{"compound": "the second transition state in the aqueous cleavage of the Ga-Sb bond of Ga(OH)2(H2O)-SbH2 (a cluster model of GaSb) by HBr", "system": "3 further explicit waters, etchant at 1 mol/L, its parts already together, a path on which the metal first binds the new group; at this point: H transfer", "method": "B3LYP-D4/C-PCM", "d(Ga–Sb) for the bond to the leaving group [Å]": 2.637, "abs(ν_imag) [cm⁻¹]": 816}